DFT results

When MnPd4PtP (space group P4/mmm) is calculated with r²SCAN, the density of states at the Fermi level is 0.26 per eV per atom.

We ran r2SCAN+rVV10 on Ba2AgZrTe5 (space group Cmc21) and found that its ΔE$_f$ is -1.3 eV atom⁻¹.

We ran r²SCAN on tetragonal Al$_2$GeSe (space group I-42d, #122) and found that its ab-plane effective electron mass is 0.45 m_e and its effective electron mass in the c direction is 0.36 m_e.

When monoclinic KMnCmWO$_6$ (space group P2$_1$, #4) is calculated with r2SCAN+U, the ΔE$_f$ is -2.6 eV atom⁻¹.